Compound, Symmetry, Case, Functional, Remark, A_iso(²⁹Si) [MHz], Anisotropic part b of the silicon-29 hyperfine interaction (where A∥ = a + 2b) [MHz]
4H-SiC, P63mc, "Sc on Si's site next to interstitial C, 4H polytype, charge 0, spin 1/2, on the quasi-cubic site of Si, about Cs symmetry, nucleus: Si with 4 C at 1.83 to 1.95 Å, 4.6 Å from the atom with the most spin", PBEsol on HSE06 geometries, the isotropic part lacks core polarization, -16.7, -1.97